Computed values

PaCs₂S₃ (C2/m, No. 12) | r2SCAN+rVV10 | calculated smallest direct gap: 0.82 eV | calculated band gap including spin-orbit coupling: 0.64 eV
Eu₂Ba₂SbAsO (I4mm, No. 107) | HSE06 | calculated smallest direct gap: 0.21 eV